Crystal & Space group & Theory & Remark & Result \\
\hline
Mg6S5Se & C2/m & HSE06 & - & bulk modulus 78 GPa \\
TaNbPd & P4/nmm & PET-OMat-S (machine-learned potential) & without LO-TO splitting & top optical phonon 234 cm-1 \\
V5Ge & P-62m & RPA@r2SCAN & - & energy of formation -0.03 eV/atom \\
BaP2HfO6 & R-3 & MACE-MPA-0+D3(BJ) (machine-learned potential) & doubtful: it relaxed to a cell whose proportions differ from the given one's by over 8% & bulk modulus 76 GPa \\